First-principles data

## orthorhombic Hf$_3$NiIr$_2$ZnAl$_2$ [No. 38]
DFT-r2SCAN results
magnitude of e²qQ/h at the Ir site: 763 MHz
highest nuclear quadrupole resonance frequency of iridium: 382 MHz

## triclinic V$_2$Se$_3$ [No. 1]
r2SCAN + SOC results
magnetocrystalline anisotropy energy per unit volume: 0.089 MJ/m³
E$_{MCA}$: 0.029 meV per magnetic atom

## I4mm Pb2ZrTiO6(110) [perovskite (100)] on Fm-3m NiO(100)
r2SCAN+rVV10 with HSE06 band edges results
remark: this method missed its lab check
electron barrier from the substrate into the film: -1.84 eV

## TaP (001) [I4$_1$md]/ScSe (100) [Fm$\bar{3}$m]
r2SCAN+rVV10 results
remark: the work of separation and contact potential missed their lab checks
ideal work of separation (W$_{sep}$): 1.39 J m-2
interfacial contact potential: 1.49 eV

## monoclinic ZnNiP$_4$O$_{12}$ [No. 15], temp. 300 K
r2SCAN+U results
frequency ω at which the normalized cumulative κ$_L$ reaches 90%: 185 cm^-1

## monoclinic RbAuBr$_4$ [No. 14]
r2SCAN + SOC results
remark: The undoped crystal's own electrons and holes change the coefficient by 10 μV/K or more up to 10¹⁸ per cm³ at 900 K, and the second set's often at heavier doping and lower temperature too. Those values hang on the gap, and on giving electrons and holes the same relaxation time. r2SCAN usually makes a gap too narrow. HSE06 gives these bands a gap of 2.38 eV; The holes are so heavy that they may hop rather than move in bands, which the calculation assumes
Seebeck coefficient S of the undoped material at 900 K along the axis of second-highest conductivity: -7 uV/K

## tetragonal Fe$_5$Ir [No. 123]
r2SCAN + SOC results
μ$_{orb}$ of Ir (spins ∥ c): 0.097 μB
Ir orbital moment for magnetization along [110]: 0.093 μB

## monoclinic Ti$_8$Ir$_2$Ga [No. 12], iridium-193 Mössbauer spectra
DFT-r2SCAN results
quadrupole splitting (QS) at the Ir site: 0.70 mm/s
zz component of the Ir electric-field-gradient tensor in its principal axis system: 4.52 ×10²¹ V/m²
iridium electric field gradient (EFG) asymmetry parameter: 0.06